Simulation summary

Compound; Symmetry; System; Method; Formation energy from the elements [eV atom⁻¹]
BiLi2SbS4; P4/mmm; periodic 1/1 multilayer; vdW-DF-C09; -0.86
WMoSi2C4; P3m1; periodic 1/1 multilayer; MACE-MPA-0 (machine-learned potential); 0.15